First-principles data

formula & symmetry & system & functional & remark & result \\
\hline
Cs$_2$MgSnTe$_4$ (cesium magnesium tin telluride) & I$\bar{4}$2m & (100)-oriented surface, film thickness 13.6 Å & TASK & - & electron affinity χ 3.41 eV \\
intermetallic NbRu$_2$Fe & P4/mmm & - & SevenNet-l3i5 (machine-learned potential) & - & formation enthalpy -0.06 eV per atom \\
FeCoRu2Ga4 & I4mm & - & r2SCAN & doubtful & ρ 9.551 g/cm^3; mean nearest-neighbor separation 2.541 Å; lattice parameter a 4.178 Å; c-axis lattice parameter 23.74 Å; average bond length from Co to its 8 closest atoms 2.544 Å; average bond length from Ru to its 8 closest atoms 2.554 Å \\
(001)-oriented γ-manganese(IV) oxide surface & C2/m & film thickness 6.0 Å & r2SCAN+rVV10 & not the ground state & E$_{surf}$ 1.18 J/m^2 \\
(100)-oriented intermetallic MgInAl surface & P4/nmm & film thickness 6.2 Å & r2SCAN & doubtful & workfunction 3.92 eV \\
BaPdGe$_2$ (barium palladium germanide) & R$\bar{3}$m & (11$\bar{2}$0)-oriented surface, film thickness 12.8 Å & HSE12s & - & DOS near E$_F$ (about ±0.2 eV) 0.364 states/eV per atom \\
Rh2NiAl3 & P4/mmm & neutral Al vacancy (14-fold site), 24-atom cell & MS0 & - & DOS near E$_F$ (about ±0.4 eV) 0.287 states/eV per atom \\
LaFeSi$_2$ (lanthanum iron silicide) & Cmcm & (001)-oriented surface, film thickness 8.0 Å & HSE12s & - & net spin moment 0.70 Bohr magnetons per atom \\
MgCdZnSe3 & P63mc & (10-10) surface, 3.6 Å film & HISS & - & calculated electronic band gap 3.44 eV \\
RbGeSbBr6 & P312 & (11-20) surface, 10.8 Å film & rev-vdW-DF2 & doubtful: it includes the strain energy of another functional's geometry & E$_{surf}$ 0.20 J/m^2 \\
intermetallic Ti$_2$NbRh$_3$ & P4/mmm & - & HSE06 & - & DOS near E$_F$ (about ±0.2 eV) 0.757 states/eV per atom \\
RuRhAlSi (ruthenium rhodium aluminum silicide) & F$\bar{4}$3m & neutral Al-on-Si antisite defect (AlSi), 32-atom supercell, referenced to the pure elements & vdW-DF-cx & doubtful: it includes the strain energy of another functional's geometry & E$_f$ -0.94 eV \\
intermetallic Co$_2$NiAg & P4/mmm & Ni-site Zn (ZnNi), substituted fraction x = 1/8 & r2SCAN & - & DOS near E$_F$ (about ±0.4 eV) 0.868 states/eV per atom; DOS spin polarization near E$_F$ -67.01 %; largest local magnetic moment (spin contribution) 2.047 μ_B \\
NaBe4As3 & P4/mmm & Hg substituting for Na, 1 in 8 & LDA & doubtful: it includes the strain energy of another functional's geometry & substitution energy E$_{sub}$ 1.92 eV \\
Mn$_2$B (dimanganese boride) & I4/mcm & Mn-site vanadium, substituted fraction x = 1/16 & r2SCAN & - & DOS near E$_F$ (about ±0.4 eV) 0.906 states/eV per atom \\
Pb$_7$Se$_3$Te$_4$ & Cm & Pb-site Bi (BiPb) (site 2 of 7), substituted fraction x = 1/21 & PBEsol & - & average bond length at the dopant site (6 nearest neighbors) 3.064 Å; per-atom volume change ΔV/V$_0$ -0.071 % \\